Simulation summary

Within HSE06, Cs3Cu2I (P4/mmm, no. 123) (lattice fixed to that of Cs3Au2I) is found to have a computed lowest direct bandgap of 1.470 eV.
Within B1WC, ordered GeSe0.5Te0.5 (Pmn21, no. 31) (under biaxial strain of +1.2% in the (010) plane) is found to have a computed lowest direct bandgap of 1.207 eV.
Within HSE06+D3, C20H17N3O3 (P1) (at 2 GPa) is found to have a computed lowest direct bandgap of 4.211 eV.
Within M06-HF, CsAlS2 (Immm, no. 71) (8 GPa) is found to have a computed lowest direct bandgap of 9.181 eV.
Within evGW0@r2SCAN, B4SbAsP2 (Pm, no. 6) (+1.5% shear, axes [010] and [001]) is found to have a computed lowest direct bandgap of 1.338 eV.
sulfurous dichloride (P21/c, no. 14) was studied in HSE06+D3, where its computed lowest direct bandgap equals 5.144 eV.
Within HSE06+SOC, Ba2SrSb2 (P-3m1, no. 164) is found to have a computed lowest direct bandgap of 1.102 eV.
Cd3Be5S4Se4 (P3m1) (at 16 GPa) was studied in sX-LDA, where its computed lowest direct bandgap equals 0.933 eV.
Sr4PbSe5 (I4/mmm, no. 139) (lattice fixed to that of Sr4PbS5) was studied in HSE06, where its computed lowest direct bandgap equals 1.567 eV.
PtZnPb2O6 (R3, no. 146) (lattice fixed to that of PtNiPb2O6) was studied in HSE06, where its computed lowest direct bandgap equals 1.518 eV.
Ga2Al4P3Sb3 (P-4m2) (-3.6% biaxial strain in the (001) plane) was studied in PBEsol, where its computed lowest direct bandgap equals 0.400 eV.
Within PBEsol, PbHg3Te4 (R3m, no. 160) (remark: doubtful: the gap is so narrow that the bands may be crossed or inverted) is found to have a computed lowest direct bandgap of 0.063 eV.
Within DD-r2SCANH, phosphorus(III) fluoride (P63, no. 173) (2 GPa) is found to have a computed lowest direct bandgap of 10.46 eV.
PbN3Br (P21/m, no. 11) was studied in LAK, where its computed lowest direct bandgap equals 3.477 eV.
MgPb3Se2Te2 (Cmm2) was studied in r²SCAN, where its computed lowest direct bandgap equals 0.922 eV.
Within r2SCAN50, CsPH (C2/m, no. 12) (lattice fixed to that of CsAsH) is found to have a computed lowest direct bandgap of 3.663 eV.